DFT results

cubic Co2FeSi (space group No. 225), lithium atom occupying a silicon lattice site (Li_Si), 1 in every 8 substituted by PBEsol+DMFT -> maximum PM-phase persistent d-shell moment 2.535 μB, max. instantaneous d moment 2.742 μB
cubic BaSrCaFeO6 (space group No. 216), neutral barium self-interstitial (Ba_i), supercell of 30 atoms by PBEsol+DMFT -> maximum PM-phase persistent d-shell moment 2.851 μB, max. instantaneous d moment 3.120 μB
ZrTe5 (space group Cmcm), Pd substituting for Zr, 1 in 6 by PBEsol+DMFT -> maximum PM-phase persistent d-shell moment 0.028 μB, max. instantaneous d moment 0.707 μB
triclinic copper(II) tantalate (CuTa2O6) (space group No. 2) by PBEsol+DMFT -> maximum PM-phase persistent d-shell moment 0.847 μB, max. instantaneous d moment 0.940 μB
KCrC4H4O10 (space group C2/m), neutral Cr interstitial, 40-atom cell by PBEsol+DMFT -> maximum PM-phase persistent d-shell moment 3.563 μB, max. instantaneous d moment 3.686 μB
CaNi4O8 (space group R-3m), P substituting for O (site 2 of 2), 3.12% P by PBEsol+DMFT -> maximum PM-phase persistent d-shell moment 1.772 μB, max. instantaneous d moment 1.840 μB
orthorhombic Rb2CuVS4 (space group No. 70) by PBEsol+DMFT -> maximum PM-phase persistent d-shell moment 0.000 μB, max. instantaneous d moment 1.657 μB
cubic Ti6In2O (space group No. 225) by PBEsol+DMFT -> maximum PM-phase persistent d-shell moment 0.203 μB, max. instantaneous d moment 1.665 μB
tetragonal ZrMn2B2 (space group No. 139) by PBEsol+DMFT -> maximum PM-phase persistent d-shell moment 1.175 μB, max. instantaneous d moment 2.232 μB
tetragonal Ti2Ir2Co2ZnGa (space group No. 115), tungsten atom occupying a titanium lattice site (W_Ti) (site 2 of 2), 1 in every 8 substituted by PBEsol+DMFT -> maximum PM-phase persistent d-shell moment 0.679 μB, max. instantaneous d moment 1.562 μB
tetragonal Ta4CrFe3 (space group No. 123), neutral vacant tantalum site (Va_Ta) (next to 8 Fe), supercell of 32 atoms by PBEsol+DMFT -> maximum PM-phase persistent d-shell moment 0.650 μB, max. instantaneous d moment 1.843 μB
tetragonal MgCdHgTe3 (space group No. 115), vanadium atom occupying a cadmium lattice site, 1 in every 4 substituted by PBEsol+DMFT -> maximum PM-phase persistent d-shell moment 2.983 μB, max. instantaneous d moment 3.114 μB